First-principles data

1. Bi₂Na₅Cs (space group P3m1, #156): DFT (r2SCAN) C44 4.19 GPa, Poisson's ratio (Voigt–Reuss–Hill average) 0.262, longitudinal acoustic velocity (polycrystalline average) 2.475 km/s, speed of sound (shear waves, polycrystal) 1.405 km/s, Debye temperature (elastic) 139.0 K
2. Ag4Pt5 (space group I4/mmm): PET-OMAD-S (machine-learned potential) C44 66.12 GPa, Poisson's ratio (Voigt–Reuss–Hill average) 0.373, longitudinal acoustic velocity (polycrystalline average) 3.975 km/s, speed of sound (shear waves, polycrystal) 1.790 km/s, Debye temperature (elastic) 240.4 K
3. AlV₄C₂P (space group P6̄m2, #187): SevenNet-l3i5 (machine-learned potential) C44 80.67 GPa, Poisson's ratio (Voigt–Reuss–Hill average) 0.334, longitudinal acoustic velocity (polycrystalline average) 7.087 km/s, speed of sound (shear waves, polycrystal) 3.537 km/s, Debye temperature (elastic) 523.1 K
4. Ir₄Re (space group I4/m, #87): MACE-MPA-0 (machine-learned potential) C44 267.3 GPa, Poisson's ratio (Voigt–Reuss–Hill average) 0.254, longitudinal acoustic velocity (polycrystalline average) 5.712 km/s, speed of sound (shear waves, polycrystal) 3.278 km/s, Debye temperature (elastic) 444.5 K
5. SnLiRbF₆ (space group P312, #149): SevenNet-l3i5 (machine-learned potential) C44 12.86 GPa, Poisson's ratio (Voigt–Reuss–Hill average) 0.296, longitudinal acoustic velocity (polycrystalline average) 3.516 km/s, speed of sound (shear waves, polycrystal) 1.892 km/s, Debye temperature (elastic) 241.6 K
6. Ru₃MoV₂ (space group P4/mmm, #123): MACE-MPA-0 (machine-learned potential) C44 88.82 GPa, Poisson's ratio (Voigt–Reuss–Hill average) 0.328, longitudinal acoustic velocity (polycrystalline average) 5.941 km/s, speed of sound (shear waves, polycrystal) 3.006 km/s, Debye temperature (elastic) 416.6 K
7. Rh₃BaGe₂ (space group P6/mmm, #191): DFT (r2SCAN) C44 74.29 GPa, Poisson's ratio (Voigt–Reuss–Hill average) 0.274, longitudinal acoustic velocity (polycrystalline average) 5.096 km/s, speed of sound (shear waves, polycrystal) 2.844 km/s, Debye temperature (elastic) 357.8 K
8. W₅Ta₄ (space group I4/mmm, #139): PET-OMat-S (machine-learned potential) C44 75.38 GPa, highest Γ-point phonon frequency of the simulation cell 188.1 1/cm, Poisson's ratio (Voigt–Reuss–Hill average) 0.349, longitudinal acoustic velocity (polycrystalline average) 4.416 km/s, speed of sound (shear waves, polycrystal) 2.129 km/s, Debye temperature (elastic) 277.2 K
9. Rh4Ni (space group R-3m): MACE-MPA-0 (machine-learned potential) C44 117.0 GPa, Poisson's ratio (Voigt–Reuss–Hill average) 0.287, longitudinal acoustic velocity (polycrystalline average) 6.199 km/s, speed of sound (shear waves, polycrystal) 3.387 km/s, Debye temperature (elastic) 470.5 K
10. GaNiPtSc (space group P6₃mc, #186): MACE-MPA-0 (machine-learned potential) C44 47.69 GPa, Poisson's ratio (Voigt–Reuss–Hill average) 0.332, longitudinal acoustic velocity (polycrystalline average) 4.474 km/s, speed of sound (shear waves, polycrystal) 2.245 km/s, Debye temperature (elastic) 296.8 K
11. La2Ir2Pt2P3 (space group I-4m2): PET-MAD-S 1.6 (machine-learned potential) C44 45.67 GPa, Poisson's ratio (Voigt–Reuss–Hill average) 0.316, longitudinal acoustic velocity (polycrystalline average) 4.267 km/s, speed of sound (shear waves, polycrystal) 2.215 km/s, Debye temperature (elastic) 279.3 K
12. MgBeSi2P4 (space group I-4): PET-OMAD-S (machine-learned potential) C44 56.43 GPa, highest Γ-point phonon frequency of the simulation cell 534.4 1/cm, Poisson's ratio (Voigt–Reuss–Hill average) 0.279, longitudinal acoustic velocity (polycrystalline average) 7.731 km/s, speed of sound (shear waves, polycrystal) 4.277 km/s, Debye temperature (elastic) 535.7 K
13. TlScGeCl₆ (space group P312, #149): PET-OMat-S (machine-learned potential) C44 5.83 GPa, Poisson's ratio (Voigt–Reuss–Hill average) 0.347, longitudinal acoustic velocity (polycrystalline average) 2.739 km/s, speed of sound (shear waves, polycrystal) 1.325 km/s, Debye temperature (elastic) 140.5 K
14. Sn₂Ca₆O (space group P3̄m1, #164): MACE-MPA-0 (machine-learned potential) C44 19.42 GPa, Poisson's ratio (Voigt–Reuss–Hill average) 0.233, longitudinal acoustic velocity (polycrystalline average) 4.588 km/s, speed of sound (shear waves, polycrystal) 2.708 km/s, Debye temperature (elastic) 299.0 K
15. Cu₄Pt₃ (space group R3, #146): MACE-MPA-0 (machine-learned potential) C44 42.62 GPa, Poisson's ratio (Voigt–Reuss–Hill average) 0.363, longitudinal acoustic velocity (polycrystalline average) 4.076 km/s, speed of sound (shear waves, polycrystal) 1.888 km/s, Debye temperature (elastic) 264.4 K
16. Ga₂InBAs₄ (space group R3m, #160): SevenNet-l3i5 (machine-learned potential) C44 20.76 GPa, Poisson's ratio (Voigt–Reuss–Hill average) 0.340, H_V (empirical estimate) 3.222 GPa, longitudinal acoustic velocity (polycrystalline average) 4.111 km/s, speed of sound (shear waves, polycrystal) 2.026 km/s, Debye temperature (elastic) 239.7 K